According to DFT-r2SCAN, orthorhombic La2ThScNi3Cu (Pmm2, No. 25) has a volume of 21.4 Å³ per atom.